Computed values

Formula	Space group	Functional	Remark	Energy relative to the P42/m structure [meV/atom]
PtO	#216	LDA	doubtful: it includes the strain energy of another functional's geometry	877.6